DFT results

SnGeSi<sub>4</sub> in Cm, P replacing Si (site 3 of 8), on 1 of 24 sublattice sites by PBEsol => DOS within ~0.4 eV of E<sub>F</sub> 0.116 states/eV per atom
HfZrCN in R3m, Pb replacing Zr, 12.5% Pb-doped by r2SCAN => DOS within ~0.4 eV of E<sub>F</sub> 0.227 states/eV per atom
Zr<sub>5</sub>Al<sub>2</sub>C<sub>3</sub> in R-3m, neutral Zr vacancy (site 1 of 3), simulation box of 30 atoms by PBE => DOS within ~0.4 eV of E<sub>F</sub> 0.430 states/eV per atom
TaN in P6<sub>3</sub>/mmc, P replacing N, on 1 of 18 sublattice sites by PBEsol => DOS within ~0.4 eV of E<sub>F</sub> 0.183 states/eV per atom
Zr<sub>2</sub>Ga in I4/mcm by r2SCAN => DOS within ~0.4 eV of E<sub>F</sub> 0.918 states/eV per atom
HfZrTi<sub>4</sub>N<sub>6</sub> in C2/m, neutral N vacancy (next to 1 Hf, 3 Ti and 2 Zr), simulation box of 24 atoms by LDA => DOS within ~0.4 eV of E<sub>F</sub> 0.394 states/eV per atom
La<sub>2</sub>MnFeSi<sub>2</sub> in P-4m2, neutral Mn vacancy, simulation box of 24 atoms by PBE => DOS within ~0.4 eV of E<sub>F</sub> 0.914 states/eV per atom, near-E<sub>F</sub> spin polarization -25.67 %, net μ<sub>spin</sub> per cell 6.539 Bohr magnetons, maximum spin magnetic moment on a single atom 2.429 Bohr magnetons
tetra-auricupride (AuCu), Ag replacing Cu, 6.25% Ag-doped by PBEsol => DOS within ~0.4 eV of E<sub>F</sub> 0.292 states/eV per atom
hP12-WB<sub>2</sub>, Ta replacing W, 6.25% Ta-doped by r2SCAN => DOS within ~0.4 eV of E<sub>F</sub> 0.262 states/eV per atom
TiTa<sub>2</sub>NbC<sub>4</sub> in R3m by PBE => DOS within ~0.4 eV of E<sub>F</sub> 0.328 states/eV per atom
VZn<sub>3</sub> in Pm-3m by LDA => DOS within ~0.4 eV of E<sub>F</sub> 0.479 states/eV per atom
HfZrC<sub>2</sub> in R-3m, F replacing C, on 1 of 14 sublattice sites by r2SCAN => DOS within ~0.4 eV of E<sub>F</sub> 0.177 states/eV per atom
MgAuGa in P-62m by r2SCAN => DOS within ~0.4 eV of E<sub>F</sub> 0.289 states/eV per atom
TaNbAl<sub>6</sub> in Cmmm, neutral Ta antisite on the Al site (site 2 of 3), simulation box of 32 atoms by r2SCAN => DOS within ~0.4 eV of E<sub>F</sub> 0.235 states/eV per atom
Mo, vanadium at a substitutional site, on 1 of 32 sublattice sites by LDA => DOS within ~0.4 eV of E<sub>F</sub> 0.608 states/eV per atom
NiAs-type MnSb in P63/mmc, (11-20) surface, 8.2 Å film by PBE => DOS within ~0.4 eV of E<sub>F</sub> 0.660 states/eV per atom, near-E<sub>F</sub> spin polarization -12.01 %, maximum spin magnetic moment on a single atom 3.488 Bohr magnetons
Ba<sub>2</sub>Mg<sub>3</sub>Hf<sub>2</sub>Co<sub>2</sub> in P2/m by PBEsol => DOS within ~0.4 eV of E<sub>F</sub> 0.839 states/eV per atom
InB<sub>2</sub>P<sub>2</sub>As in I-4m2 by PBEsol => DOS within ~0.4 eV of E<sub>F</sub> 0.070 states/eV per atom
Cu<sub>4</sub>BiAs<sub>2</sub>PS<sub>4</sub> in Pm by PBE => DOS within ~0.4 eV of E<sub>F</sub> 0.141 states/eV per atom
Pd3PtGe2Si2 in Pm by vdW-DF-cx => DOS within ~0.4 eV of E<sub>F</sub> 0.255 states/eV per atom
Nb3CN2 in P-6m2, neutral N vacancy, 24-atom cell by PBE => DOS within ~0.4 eV of E<sub>F</sub> 0.371 states/eV per atom
TiMoWSnS<sub>8</sub> in P-1 by r2SCAN => DOS within ~0.4 eV of E<sub>F</sub> 0.434 states/eV per atom
Pt<sub>3</sub>Te<sub>4</sub>S<sub>2</sub> in R3 by PBE => DOS within ~0.4 eV of E<sub>F</sub> 0.302 states/eV per atom
SrRuO<sub>3</sub> in I4/mcm by PBE => DOS within ~0.4 eV of E<sub>F</sub> 0.504 states/eV per atom, near-E<sub>F</sub> spin polarization -27.97 %, maximum spin magnetic moment on a single atom 1.315 Bohr magnetons; vs observed: SrRuO3 (perovskite, Pnma): ordered moment = 1.4 μB (for Ru, neutron diffraction)
MnNiP in P-62m by LDA => DOS within ~0.4 eV of E<sub>F</sub> 0.777 states/eV per atom, near-E<sub>F</sub> spin polarization -31.82 %, maximum spin magnetic moment on a single atom 1.975 Bohr magnetons
PtCoO<sub>2</sub> delafossite, neutral Co vacancy, simulation box of 28 atoms by PBEsol (remark: doubtful: the average over energy may be far from the value at the Fermi level itself, and can even change the other way) => DOS within ~0.4 eV of E<sub>F</sub> 0.488 states/eV per atom
Fe<sub>3</sub>CoPd<sub>4</sub>Ni<sub>4</sub> in Pmm2, Mn replacing Fe (next to 4 Co, 4 Ni and 4 Pd), 8.33% Mn-doped by PBEsol => DOS within ~0.4 eV of E<sub>F</sub> 0.844 states/eV per atom, near-E<sub>F</sub> spin polarization -54.96 %, net μ<sub>spin</sub> per cell 58.84 Bohr magnetons, maximum spin magnetic moment on a single atom 3.262 Bohr magnetons
Mo<sub>3</sub>B<sub>2</sub> in P4/mbm, neutral B interstitial, simulation box of 30 atoms by PBE => DOS within ~0.4 eV of E<sub>F</sub> 0.534 states/eV per atom
Hf<sub>3</sub>ZrNbC<sub>3</sub>N<sub>2</sub> in Imm2 by PBEsol => DOS within ~0.4 eV of E<sub>F</sub> 0.267 states/eV per atom, ΔE<sub>mix</sub> vs. Imm2 Hf<sub>4</sub>NbC<sub>3</sub>N<sub>2</sub> and Imm2 Zr<sub>4</sub>NbC<sub>3</sub>N<sub>2</sub> 3.021 meV per atom
TiW in Cmmm, Hf replacing Ti, 25% Hf-doped by LDA => DOS within ~0.4 eV of E<sub>F</sub> 1.185 states/eV per atom
orthorhombic IrCoCu2Al4 in Cmm2, neutral iridium-on-copper antisite, 32 atoms per supercell by r2SCAN (remark: doubtful) => DOS within ~0.4 eV of E<sub>F</sub> 0.193 states/eV per atom
Hf<sub>2</sub>Ti<sub>5</sub>N<sub>7</sub> in P-1, neutral Hf vacancy, simulation box of 28 atoms by PBEsol => DOS within ~0.4 eV of E<sub>F</sub> 0.351 states/eV per atom